Calculated properties

Formula	Symmetry	Theory	Result
Sn5P12S5	Pm	r2SCAN+rVV10	formation energy -0.2 eV/atom
MgB2C2N2	P-3m1	r²SCAN	density 3.48 g/cm³; cohesive energy 6.06 eV/atom